DFT results

- the reaction IrO(acac)* → Ir(acac)* + O* on Ir(100), acac: acetylacetonate: rev-vdW-DF2 (remark: this method missed its lab check) activation barrier relative to the adsorbed reactant 0.74 eV
- reaction MoCp(CO)2(NO)* → MoCp(CO)2* + NO* on Mo(110) precovered with 4.6 NH per nm², surface cell area 1.75 nm²: rev-vdW-DF2 (remark: this method missed its lab check on clean surfaces' barriers; an adsorbed state may be short-lived; the saddle has no imaginary mode on a rigid slab; a lower path, on which other bonds change too, may exist) activation barrier relative to the adsorbed reactant 0.76 eV
- SiHOC(CH$_3$)(CHC(CH$_3$)(O))* → acac* + SiH* on Rh(100), acac: acetylacetonate: RPBE//rev-vdW-DF2 (remark: the barrier may be too low, as DFT didn't follow the whole path) activation barrier relative to the adsorbed reactant 0.21 eV
- reaction Ru(cymene)(chd)* → Ru(cymene)* + chd* on Ru(10-15), chd: 1,3-cyclohexadiene, cymene: p-cymene: RPBE//rev-vdW-DF2 (remark: an adsorbate's ring lies on the surface, and has nearly left its metal) activation barrier relative to the adsorbed reactant 0.23 eV